First-principles data

LDA gives a (10-10)-oriented Zr2Ni4ZnAl surface (P-3m1, trigonal) (14.1 Å film) a calculated electronic band gap of 0.0 eV.

LDA gives a (0001)-cut slab of Li2NiO2 (about 10 Å thick, with Ag for the outermost Li) a calculated electronic band gap of 0.0 eV.